DFT results

Task: estimate the PBEsol result for titanium dioxide [P42/nmc] (remark: doubtful).
Answer: hole effective mass m_h* harmonically averaged over directions 1.238 m_e
When TiO2 (anatase, I41/amd) is measured, the hole mass is 0.8 m_e.